CaFe2B2 [I4/mmm]
functional: PBEsol+SOC
calculated bandgap energy: 0.00 eV

Nb3GaN [Cmcm], -1.6% biaxial strain in the (001) plane
functional: MACE-MPA-0 (machine-learned potential)
atomic volume: 14.2 Å^3/atom